| crystal | space group | method | remark | energy of mixing ΔE<sub>mix</sub> (reference states: BaZnO<sub>2</sub> and BaNiO<sub>2</sub>, both in space group P3121) [meV per atom] |
|---|---|---|---|---|
| NiZn<sub>2</sub>Ba<sub>3</sub>O<sub>6</sub> | C2 | OFR2 | doubtful: it includes the strain energy of another functional's geometry | 13.41 |